Q: What does optB88-vdW//rev-vdW-DF2 give for the elementary step CH3NC(CH3)O* + O* → CH3NC(CH2)O* + OH* on Ru(10-11) (remark: the same calculation in rev-vdW-DF2 missed its lab check; the barrier may be too low, as DFT didn't follow the whole path)?
A: The activation barrier with respect to the separately adsorbed reactants is 1.17 eV.

Q: What does RPBE//rev-vdW-DF2 give for the elementary step CCHCHCHCCHO* + O* → CCCHCHCCHO* + OH* on Mo(111)?
A: The activation barrier with respect to the separately adsorbed reactants is 0.97 eV.